BeZnS2 in Pmn21, no. 31 by sX-LDA → theoretical E_gap 3.41 eV